Compound & Symmetry & Theory & Line resistivity at 8 nm linewidth and 300 K (square cross-section, r2SCAN) [micro-ohm cm] \\
\hline
Zr$_{3}$Mg$_{4}$N$_{7}$ & No. 146 & r²SCAN & 95.8 \\
Al$_{2}$Sr$_{2}$BaGe$_{2}$ & No. 71 & r²SCAN & 53.0 \\
BeNiLiSi & No. 216 & r²SCAN & 16.6 \\
Ni3ZnInGa & P-6m2 & r²SCAN & 10.4 \\
AlNi$_{2}$Li & No. 139 & r²SCAN & 8.8 \\
Zr$_{4}$B$_{2}$C$_{2}$O & No. 164 & r²SCAN & 27.6 \\
Mo$_{3}$V$_{2}$H & No. 119 & r²SCAN & 22.2 \\
Sc$_{2}$LaO$_{4}$ & No. 63 & r²SCAN & 36.3 \\
HoAlB4 & Cmmm & r²SCAN & 17.4 \\
PbSc$_{2}$N & No. 194 & r²SCAN & 26.6 \\
ReVB$_{2}$ & No. 38 & r²SCAN & 19.7 \\
Hf$_{6}$InN$_{4}$ & No. 166 & r²SCAN & 60.3 \\
Y5RhAu9 & Cm & r²SCAN & 37.6 \\
K$_{8}$CsBr & No. 156 & r²SCAN & 20.5 \\
Mo$_{5}$Sc$_{4}$C$_{9}$ & No. 187 & r²SCAN & 82.0 \\
Au$_{5}$Ag$_{5}$Rb$_{2}$ & No. 47 & r²SCAN & 15.0 \\
Lu3MgCu4Sn4 & P-43m & r²SCAN & 70.8 \\
Re$_{2}$WBaN$_{6}$ & No. 38 & r²SCAN & 121.5 \\
V2CH & P-3m1 & r²SCAN & 19.6 \\
Tb-Ni-In-Al compound Tb₂Ni₆InAl₉ & P6/mmm, No. 191 & r²SCAN & 13.0 \\
Ga$_{2}$Rh$_{3}$Ba & No. 191 & r²SCAN & 9.2 \\
TiHf$_{2}$C$_{3}$ & No. 164 & r²SCAN & 45.2 \\
LiHf3AlC4 & R3m & r²SCAN & 85.1 \\
ZrTi2B4C & R-3m & r²SCAN & 32.6 \\
BiY$_{4}$CsTe$_{4}$ & No. 166 & r²SCAN & 60.6 \\
Pt$_{4}$VTi & No. 47 & r²SCAN & 15.0 \\
ordered PtHg$_{0.2}$Zn$_{0.8}$ & No. 83 & r²SCAN & 15.7 \\
IrRhSc$_{2}$ & No. 225 & r²SCAN & 28.5 \\
WTa$_{3}$N$_{4}$ & No. 187 & r²SCAN & 38.3 \\
HfSc$_{4}$N$_{5}$ & No. 87 & r²SCAN & 27.4 \\
Zr3TiNbBeB9 & P3m1 & r²SCAN & 35.0 \\
Sc$_{7}$YO$_{4}$ & No. 160 & r²SCAN & 149.3 \\